1. lead aluminum zirconium oxide (PbAl2ZrO6) (space group P4/mmm, no. 123): DFT-r2SCAN me* 0.75 m0
2. zinc tin oxide (ZnSnO2) (space group P4mm, no. 99), under 6 GPa pressure: PBE+D2 me* 0.43 m0
3. ordered W0.25Mo0.75Se2 (space group Pmm2, no. 25), +1.5% (010) biaxial strain, out-of-plane dimension fixed: optB88-vdW me* 0.80 m0
4. tin platinum sulfide (SnPtS4) (space group P2/m, no. 10): PBE+D3(BJ) me* 0.54 m0
5. Ga4TeSe3 (space group P3m1), +2.4% uniaxial strain along [11-20]: PBE+rVV10L (remark: doubtful: the gap is so narrow that the bands may be inverted) me* 0.06 m0
6. TlInSeTe (space group Ima2, no. 46), +2% (010) biaxial strain, out-of-plane dimension fixed: DFT-PBEsol me* 0.42 m0
7. calcium titanium oxide (CaTiO3) (space group R3m, no. 160): DFT-PBEsol (remark: doubtful) me* 0.91 m0
8. tantalum niobium sulfide (Ta2Nb4S15) (space group Cm, no. 8): DFT-PBEsol (remark: doubtful: the gap is so narrow that the bands may be inverted) me* 0.58 m0